low-density amorphous InGaZnO₄ (4.75 g/cm³), O atom (bonded to 1 In, 1 Ga and 1 Zn; 3.16 Å from the defect) at an O vacancy holding one H (charge +1; as H on metal; the missing O was bonded to 1 In and 2 Ga; nearest metals In at 2.0 Å, Ga at 2.7 Å, Ga at 2.9 Å, Zn at 3.2 Å and Zn at 3.3 Å) by r2SCAN (remark: such values missed their lab check; a learned potential made the glass; includes a lasting rearrangement of the glass) → ¹⁷O quadrupole coupling constant (C_Q) 4.52 MHz, electric-field-gradient (EFG) asymmetry η 0.64